Calculations on SrCd₆Zn₃Ag intermetallic (P6̄m2) with PET-OMat-S (machine-learned potential) yield an energy of formation of -0.1 eV/atom.

With PET-MAD-S 1.6 (machine-learned potential), we obtain for the (100) surface of Na3Tl2Br5 (C2/m) (18.9 Å film) a surface energy of 0.2 J/m2.

With DFT-PBEsol, we obtain for a (100) slab of SrAgZn₂In intermetallic (Imm2) (6.5 Å thick film) a work function of 3.5 eV.

Calculations on a neutral Pd vacancy in vanadium palladium sulfide VPdS₂ (P6̄m2) (36-atom simulation cell, with respect to the elemental phases) with OFR2 (remark: doubtful: it includes the strain energy of another functional's geometry) yield a defect formation energy of 0.9 eV.

Calculations on a (101̄1) thin film of Ta₆Al₇ intermetallic (approximately 13 Å thick) with hybrid DFT (HSE06) yield a computed band gap of 0.0 eV.

With HISS, we obtain for a (112̄0) slab of magnesium lead tin selenide MgPbSnSe₃ (P3m1) (6.2 Å thick film) an ionization energy of 5.0 eV.

Calculations on ordered Mg₀.₄Hg₀.₂Zn₀.₄Te (Imm2) with DFT (r2SCAN) yield a mean electron mass of 0.14 m_e.

Calculations on the (100) surface of MgPbSe2 (C2/m) (10.1 Å film) with HSE12 yield an ionization energy of 4.3 eV.